| formula | symmetry | case | method | volume per atom [Å^3/atom] |
|---|---|---|---|---|
| Sr2Au10AlGa | P-4m2 | -3% uniaxial strain along [001] | DFT-r2SCAN | 19.6 |